DFT results

- TiN(111) capped with a complete F layer in place of the next N layer, reaction F* + MoO2Cl2 → MoO2FCl2* (bound by one of its O in the place of that F), 0.93 nm² cell, gas at 10 Pa: transition-state theory on optB88-vdW//r2SCAN+rVV10 (remark: r2SCAN+rVV10 missed its lab check on sticking probabilities; a higher saddle may lie on the way; includes a rearrangement of the surface; the saddle may be that of another motion) Arrhenius activation energy of the reaction from the adsorbed state at 250 °C 0.02 eV, log10 of the surface reaction rate constant relative to the adsorbed state, k in s⁻¹, T = 250 °C 12.8, base-10 logarithm of the per-site forward rate in s⁻¹ at 250 °C, assuming no reverse reaction 1.2
- amorphous HfO2 with 6.7 OH per nm², (cyclopentadienyl)trimethoxohafnium adsorbed on a full inhibitor layer of (dimethylamino)trimethylsilane (bound by SiMe3(NMe2) + H* → SiC3H9* + C2H7N; 2.5 per nm²), 1.19 nm² cell: transition-state theory on r2SCAN+rVV10 (remark: not checked against measurements; one patch of a glass that a learned potential made; with estimated vibrations) activation energy for molecular desorption from the Arrhenius equation at 250 °C 0.79 eV, log10(ν_des / s⁻¹) for desorption of the intact molecule at 250 °C 18.3, base-10 logarithm of the rate constant for desorption of the intact molecule in s⁻¹ at 150 °C 8.9, base-10 logarithm of the rate constant for desorption of the intact molecule in s⁻¹ at 250 °C 10.8, base-10 logarithm of the rate constant for desorption of the intact molecule in s⁻¹ at 350 °C 12.0